According to HSE06 hybrid DFT, an O vacancy with added H near the interface of amorphous La2O3 on amorphous SiO2 (6.1 Å into the amorphous La2O3 from interface 1) (remark: one site in one model; a metastable level; the passivant doesn't stay bonded at the defect; includes a wider rearrangement of the stack; its depth differs with its charge; this method missed its lab check) has a thermodynamic transition level ε(+2/+1) relative to the valence band maximum of amorphous La2O3 of 2.49 eV.
At the r2SCAN meta-GGA level, an O vacancy near the interface of amorphous La2O3 on amorphous HfO2 (4.3 Å into the amorphous HfO2 from interface 1, at a site bonded to 3 Hf) (remark: one site in one model; a nearby site is lower; a lower state of another sort isn't counted; includes a wider rearrangement of the stack; a lower structure may be missing; the same calculation in HSE06 missed its lab check) shows a thermodynamic transition level ε(+2/+1) relative to the valence band maximum of amorphous La2O3 of 1.77 eV.